DFT results

Calculations on the water-phase oxidation of Si-H in the SiGe model cluster Si(GeH3)3-H by H2O2 with HF (3 more explicit waters, c(etchant) = 1 mol/L, etchant preassembled, oxidation in one step) with PBE0-D3(BJ)/SMD//B3LYP-D4 (remark: this method missed its lab check) yield a ΔG of the reactant complex vs. separated reactants (25 °C) of 17.5 kJ mol⁻¹, a Gibbs energy barrier at 25 °C measured from the free reactants (Si-H and O-O bond scission, Si-O and H-O bond formation, transfer of 4 H) of 131.7 kJ mol⁻¹ and a ΔG(separated reactants → product complex) at 25 °C of -384.8 kJ mol⁻¹.
Calculations on an O atom (bonded to 1 In and 2 Ga; 3.88 Å from the defect) at an O vacancy holding one H (charge -1; as H on metal; the missing O was bonded to 1 In and 2 Ga; nearest metals Ga at 1.7 Å, In at 1.8 Å, Ga at 2.2 Å, Ga at 3.2 Å and Ga at 3.3 Å) in indium gallium oxide (amorphous, 1 In per 5 Ga) with DFT-r2SCAN (remark: not checked against measurements; a learned potential made the glass; metals trap two of the electrons, and in HSE06 such forms are almost never as stable as charge +1; without the cell's charged background, about 0.2 eV higher per unit of positive charge; with the core hole its sign may differ) yield a ΔE_B(O 1s, initial state) with respect to the pristine-film O average of 0.12 eV and an initial-state chemical shift of the O 1s XPS binding energy from the same atom's defect-free value of -0.01 eV.
Calculations on the reaction O-AlEt2* + H2O → O-AlEt(OH)* + C2H6 (co-reactant's ligand exchange; following O-H* + AlEt3 → O-AlEt2* + C2H6; the grafted Al is bonded to one O and one OH of the surface) on hydroxylated hexagonal La2O3(0001) with a surface OH concentration of 10.0 × 10¹⁴ cm⁻² (periodic surface cell, 1.20 nm²) with HSE06-D3(BJ)//r²SCAN+rVV10 (remark: r2SCAN+rVV10 missed its lab check on barriers; a higher saddle may lie on the way; the barrier may be largely the molecule's release from another site; the saddle covers only a later part of the step) yield an energy barrier measured from the adsorbed state of 1.17 eV and a ΔE‡ measured from the infinitely separated reactants of 0.44 eV.
With HSE06 on r²SCAN+rVV10 geometries, we obtain for Hf0.75Zr0.25O2 + 6.25 at.% Ba (cation basis), orthorhombic Pbca, antipolar, with 3.12% of O sites empty to balance the dopant charge (fully relaxed Hf23Zr7Ba2O62 supercell, one special quasi-random structure) (remark: not checked against measurements) an energy of the highest filled state with respect to the polar Pca2_1 phase's, with the anions as the alignment reference of -0.12 eV and a conduction-band offset relative to the polar Pca21 phase (anion-aligned) of 0.22 eV.
With rev-vdW-DF2, we obtain for the band of the wag of NH2 bonded to Hf and Si (mixed with the twist of NH2 bonded to Hf and Si; the 2nd highest in wavenumber of 4 such; one mode per cell) at the reacting site after the step N-H* + HfBr4 → N-HfBr3* + HBr on β-Si3N4(0001) with 6.0 NH2 and 6.0 NH per nm² (1.5 nm² cell) (remark: not checked against measurements; the product may have lower forms) an IR intensity per cell from the dynamic dipole normal to the surface of 1.1 km/mol.
Calculations on Ag diffusion in bulk hcp Ru with RPBE (remark: the same calculation in r2SCAN missed its lab check) yield an energy of substitutional Ag above the most favourable Ag configuration there of 0.00 eV and a ΔE(Ag_Ru–V_Ru) vs. the lowest-energy Ag configuration there of 2.27 eV.
Calculations on Ni(CH3C(CH2)CH3)(tmeda)Cl adsorbed on Al-terminated Ni2Al3(10-11) (tmeda: tetramethylethylenediamine) with rev-vdW-DF2 (remark: a pose with a barely broken bond is lower; some starts fell apart, so it may be short-lived) yield a Bader charge on the adsorbate (net) of -0.38 e, a change in work function due to adsorption of one adsorbate per 1.93 nm² of -0.80 eV and a maximum harmonic vibrational wavenumber of the adsorbate of 3048 cm-1.
Calculations on the Ta_Si defect 0.4 Å beneath the Sc-terminated (010) surface of ScSi (lattice constants c < a < b) with rev-vdW-DF2 (remark: this method missed its lab check on pure metals) yield a substitution energy of Ta for Si relative to bulk Ta and bulk Si of 3.62 eV.
Calculations on Si incorporated on the Al sublattice paired with Ti incorporated on the Al sublattice in aluminum nitride (AlN) (charge -1, C1 symmetry, local vibrational mode: the only one, mainly a stretch of N-Si) with DFT-r2SCAN yield a harmonic wavenumber of 968 cm-1, a harmonic frequency with the defect's ²⁸Si replaced by ³⁰Si of 961 cm-1 and a ν̃_harm (¹⁴N → ¹⁵N at an N 1.68 Å from the defect Si) of 945 cm-1.
With DD-r²SCAN, we obtain for Se incorporated on the O sublattice in m-ZrO2 (O site, CN = 3 (Zr), d_avg = 2.09 Å, M = 0 μB (q = 0), 1 μB (q = -1)) (remark: such values missed their lab check) a vertical photoionization energy for electron emission from charge state -1 of 1.43 eV.
With DFT-r2SCAN, we obtain for Ir incorporated on the Y sublattice in cubic Y2O3 [Ia-3, No. 206] (Wyckoff 8a site, 6-fold coordinated by O, mean neighbour distance 2.28 Å) (remark: this charge state isn't settled) a closest iridium–oxygen distance, charge state -4 of 2.06 Å and a distance of the Ir atom from the lattice site, charge -4 of 1.40 Å.
With ωB97M-V/SMD//B3LYP-D4, we obtain for F⁻-induced Mo–O bond scission in the MoO3 model cluster MoO2(OH)-OMoO2OH in water (4 additional explicit water molecules, 1 M etchant, pathway in which the metal first binds the incoming group) (remark: this method missed its lab check; includes the metal's uptake of water; the metal may hold too few waters; forms with a further bridge, which can be much lower, were left out) an electronic energy ΔE of the prereaction complex referenced to the free reactants of -112.6 kJ mol⁻¹, a ΔE_elec of TS1 (Mo–F formation, H transfer) vs. separated reactants of -90.3 kJ mol⁻¹, an electronic energy ΔE of the intact-bond intermediate with a new non-aqua ligand on the metal, measured from the isolated reactants of -139.6 kJ mol⁻¹, an electronic energy of the second transition state (Mo–O bond breaking with hydrogen transfer) with respect to the isolated reactants of -83.1 kJ mol⁻¹ and an E_elec(PC) rel. to isolated reactants of -108.0 kJ mol⁻¹.
Calculations on polar orthorhombic (Pca21) HfO2 with Ca on 6.25% of the cation sites and Ta on 12.5% of the cation sites (stress-free, one quasi-random Hf26Ta4Ca2O64 cell, uniform polarization reversal with the polar and spacer layers swapping roles) with DFT-r2SCAN (remark: the same calculation in r2SCAN+rVV10 missed its lab check; real films switch at far lower fields) yield an intrinsic coercive field from the maximum slope of the switching path, forward of 10.6 MV/cm and an intrinsic coercive field from the maximum slope of the switching path, backward of 16.4 MV/cm.
Calculations on an extra O atom in amorphous W39Si23N38 (mean over cells, at the most stable site) with DFT-r2SCAN (remark: a most stable site has a host atom moved to another place, and a lower one may have been missed; a learned potential made the glass) yield a shortest O–host distance of 1.66 Å and a CN(O) of 2.7.
Calculations on the reaction P-O + H2S → P-SH + H-O of one molecule with one P-O bond in BPSG oxide with atomic ratios B/Si = 3/14 and P/Si = 2/14 (simulation cell Si28B6P4O75) (at one 1.57 Å bond picked as typical, with the attacked P bonded to 4 O, and the leaving O to 1 P and 1 Si at an angle of 123° to the bond, before the molecule comes) with r²SCAN+rVV10 (remark: the glass is a bond-switching model) yield a partial charge of the attacked phosphorus from Bader analysis of 3.77 e and a net atomic charge of the leaving O from Bader analysis of -1.59 e.
Calculations on Al(CH3CH(CH2)CH3)2(Me-amd) adsorbed on Al-terminated NiAl(100) (Me-amd: N,N'-dimethylacetamidinate) with RPBE//rev-vdW-DF2 (remark: the same calculation in rev-vdW-DF2 missed its lab check; some starts fell apart, so it may be short-lived) yield a chemisorption or physisorption energy (negative if bound) of -0.69 eV and a formation energy relative to Al(s), CH4(g), NH3(g) and H2(g) of 10.14 eV.
Calculations on the reaction Ti-O + H2S → Ti-SH + H-O of one molecule with one Ti-O bond in a-TiO2 (attack on the Ti of one TiO5 unit, at a 2.08 Å bond selected for a low-lying TS and product, leaving O shared by 2 Ti at an angle of 143°) with transition-state theory on r²SCAN+rVV10 (remark: not checked against measurements; a learned potential made the glass; other bonds change too; may be several orders of magnitude too high; the search is unsure in glasses with a metal; includes the molecule's move from another atom, where it may react more easily; the attacked bond doesn't fully break; no tunnelling or back reaction) yield a log10 of the first-order rate constant in s⁻¹ at 25 °C for a molecule adjacent to the bond of 7.5.
Calculations on RuCp2 adsorbed on Ge(100)-(2×1), with one SH and one H on each dimer, and every SH on the same side of the row (coverage 0.78 × 10¹⁴ cm⁻², molecular state) with r²SCAN+rVV10 yield a shortest non-bonded adsorbate Ru to surface H distance of 2.86 Å and a largest Ru-C bond length change, adsorbed minus free molecule of 0.014 Å.
Calculations on an O atom (in ClMoO2; bonded to Mo) of reacted MoO2Cl2 (split into ClMoO2 (on O and Zn) and Cl (on Zn)) on clean wz-ZnO(10-10) surface (at a coverage of 0.75/nm²) with HSE06 ΔSCF on r²SCAN+rVV10 geometries (remark: its lab check passed, but had no case like this; other products may be lower) yield a binding energy E_b of the oxygen 1s level with respect to the vacuum level of the surface without adsorbates (calibrated to one measured line) of 535.98 eV and an O 1s relative binding energy (substrate line set to zero) of 0.61 eV.
Calculations on the insertion ZrCl4(g) + GeH2(g) → Zr(GeH2Cl)Cl3(g) with PBE0-D3(BJ)//ωB97X-D3(BJ) (remark: the same calculation in ωB97M-V missed its lab check on transition metals' reaction enthalpies; the bond is only partly broken in the product) yield a reaction enthalpy ΔH_r (298 K) of -104.1 kJ mol⁻¹.
With r²SCAN with HSE06 band edges, we obtain for Au on Ga's site in luzonite Ga3AlAs4 [P-43m] (an ordered alloy) (remark: spin-orbit coupling matters here, and is left out; less sure for a partly filled d or f shell) a (2−/−) charge transition level above the VBM of 0.86 eV and a (2−/−) charge transition level below the CBM of 0.81 eV.
Calculations on an O atom (bonded to 3 Ga; 2.56 Å from the defect) at an O vacancy holding one H (charge +1; as H on metal; the missing O was bonded to 1 In, 1 Ga and 1 Zn; nearest metals Ga at 2.1 Å, Zn at 2.1 Å, In at 2.7 Å, Ga at 2.7 Å and Zn at 3.1 Å) in amorphous In-Ga-Zn oxide (In:Ga:Zn = 1:4:1) with LAK on r²SCAN geometries (remark: such values missed their lab check; a learned potential made the glass) yield a ¹⁷O QCC (C_Q) of 3.93 MHz.
Calculations on an In atom (bonded to 6 O; to 5 O without the defect; 3.44 Å from the defect) at an O vacancy holding two H (charge 0; as two H on metals; the missing O was bonded to 3 In; nearest metals In at 2.2 Å, In at 2.3 Å, In at 2.4 Å, In at 3.2 Å and In at 3.2 Å) in amorphous In2O3 with HSE06 on r²SCAN geometries (remark: such values missed their lab check, which had only other elements; a learned potential made the glass) yield a C_Q (e²qQ/h) of ¹¹⁵In of 264 MHz.
Calculations on an H atom (neighbours Ga at 1.75 Å (which has 5 O), Ga at 1.79 Å (3 O); nearest O at 2.43 and 2.50 Å) at an O vacancy holding one H (charge -1; as H on metal; the missing O was bonded to 2 In and 1 Ga; nearest metals Ga at 1.5 Å, In at 2.0 Å, In at 2.6 Å, In at 3.2 Å and Ga at 3.2 Å) in indium gallium oxide (amorphous, 2 In per 1 Ga) with DFT-r2SCAN (remark: such values missed their lab check, which had only other elements; a learned potential made the glass; it may ionize in a larger cell; metals trap two of the electrons, and in HSE06 such forms are almost never as stable as charge +1) yield a ²H quadrupolar coupling constant (C_Q) of 0.064 MHz and an EFG asymmetry parameter η of 0.18.